Calculated properties

Calculations on W_{Nb} in 2H-NbSe2 (1 of 8 replaced) with DFT-LDA (remark: doubtful: it includes the strain energy of another functional's geometry) yield a substitution energy E_sub of 0.91 eV.
Calculations on Pb_{Ta} in C15 Laves phase TaV2 (1 of 8 replaced) with N12 yield a density of states within about 0.4 eV of the Fermi energy of 1.109 states/eV per atom.
Calculations on ordered YTa0.5Nb0.5N2O [Pm] with WC (remark: doubtful: it includes the strain energy of another functional's geometry) yield a formation energy from the elements of -2.01 eV/atom.
Calculations on BaAuAgGe2 [I-4m2] with r2SCAN+SOC yield an average volume per atom of 22.7 Å³/atom.
With DFT (PBEsol), we obtain for neutral Mo_{Ti} (site 1 of 2) in TiMoSiC3 [P3m1] (48 atoms/cell) a density of states within about 0.4 eV of the Fermi energy of 0.336 states/eV per atom.
Calculations on Pt_{Cu} (next to 10 Cu and 2 Ti) in TiCu8 [I4/mmm] (1 of 24 replaced) with r2SCAN-L (remark: doubtful: it includes the strain energy of another functional's geometry) yield a substitution energy E_sub of -1.31 eV.
With r2SCAN+rVV10, we obtain for Ga2SiSe [I-42d] an average volume per atom of 22.9 Å³/atom.
With DFT (PBEsol), we obtain for a (100) surface slab of MnAl3 (t ≈ 9 Å, outermost Al atoms replaced with In) a ⟨dNN⟩ of 2.423 Å, a vertical distance between the top and bottom atoms of 8.357 Å and a minimum distance d_min from a substitution site to any atom in the rest of the slab of 2.646 Å.
Calculations on a freestanding sheet of Bi2Sb4Se3Te6 [Cm] (thickness 1 layer) with HSE12s (remark: doubtful) yield an electron affinity (EA) of 4.37 eV.
Calculations on Ti2CN [P3m1] with r2SCAN meta-GGA yield a lattice constant a of 3.026 Å and a lattice parameter c of 14.83 Å.
Calculations on a (110)-oriented CaHe2ZrF6 surface [Fm-3m] (slab thickness = 6.0 Å) with HSE06 hybrid DFT yield a valence band maximum below the vacuum level of 10.63 eV.
Calculations on Ta2MoS5Se [Cm] with r2SCAN+D3(BJ) yield a formation energy from the elements of -1.14 eV/atom.
With DFT-LDA, we obtain for SnPb5S3Se3 [Cm] (remark: doubtful: it includes the strain energy of another functional's geometry) a formation energy from the elements of -0.53 eV/atom.
With DFT (PBEsol), we obtain for Si_{C} (next to 6 Hf) in Hf2Nb2WC5 [R3m] (1 of 20 replaced) a substitution energy E_sub of 3.71 eV.
With r2SCAN meta-GGA, we obtain for Ga substituting for In in In2Te3 [I41md] (1 in 12) a lattice constant a of 8.136 Å, a lattice parameter c of 12.63 Å, an average distance from the dopant site to its 4 nearest neighbors of 2.652 Å and a relative variation of the volume per atom of -1.400 %.
With DFT (PBEsol), we obtain for neutral Mn_{i} in K2H2MnOF5 [P21/m] (44 atoms/cell) (remark: not the ground state) a net spin magnetisation per cell of 23 μB.
Calculations on AuAg4In [C2/m] with PET-OMat-S (machine-learned potential) yield a polycrystalline shear modulus in the Voigt-Reuss-Hill approximation of 19.31 GPa, a Hill-averaged Young's modulus of 54.03 GPa, a Voigt-Reuss-Hill Poisson ratio ν_VRH of 0.399, a longitudinal acoustic velocity (polycrystalline average) of 3.222 km s⁻¹, a transverse elastic wave velocity in the polycrystal of 1.320 km s⁻¹ and an elastic Debye temperature θD of 168.0 K.
With r2SCAN+rVV10, we obtain for a (100)-oriented AuCu2NiSn2 surface [C2/m] (slab thickness = 19.5 Å) an E_surf of 1.13 J/m².
With PBEsol+DMFT, we obtain for Cr_{Fe} in rhombohedral BiFeO3 (1 of 6 replaced) a largest persistent d-electron local moment in the paramagnet of 4.704 μB and a maximum equal-time d-shell moment of 4.733 μB.
With r2SCAN+SOC, we obtain for a (110)-oriented antifluorite Rb2O surface (slab thickness = 19.0 Å) a valence band maximum below the vacuum level of 2.17 eV.
With r2SCAN meta-GGA, we obtain for ordered MgS0.2Te0.8 [I-4m2] a formation energy from the elements of -1.15 eV/atom.
Calculations on a neutral S interstitial in Cd5ZnS2Se4 [Cm] (36-atom cell, from the pure elements) with optB88-vdW (remark: doubtful: it includes the strain energy of another functional's geometry) yield a formation energy E_f of 1.06 eV.
Calculations on a neutral As interstitial in TlMnAsI6 [P312] (27-atom cell) with PBEsol+DMFT yield a largest persistent d-electron local moment in the paramagnet of 4.858 μB and a maximum equal-time d-shell moment of 4.872 μB.
With HSE06+D3(BJ), we obtain for AuN2Se [P-1] a theoretical band gap of 1.90 eV.